Compound; System; Method; Remark; Transition-state energy referenced to the reactants at infinite separation [eV]; Ea from the adsorbed state [eV]; Transition-state energy difference between the inhibited and uninhibited surfaces (inhibited − uninhibited, each at its best site) [eV]
bare Cu(111) surface; "reaction Ru(PhEt)(Et-chd) → Ru(PhEt)* + Et-chd* (Ru(PhEt)(Et-chd) = (1-ethyl-1,4-cyclohexadiene)(ethylbenzene)ruthenium) at a full inhibitor layer of pyridine (bound by pyridine → C5H4N* + ½ H2; 4.7 per nm²), slab cell with a surface area of 1.48 nm²"; rev-vdW-DF2//r2SCAN+rVV10; "not checked against measurements; a surface atom is drawn up, over an unknown barrier; from a constrained structure, not a true saddle; its electronic state is in doubt"; 3.33; 3.93; 3.12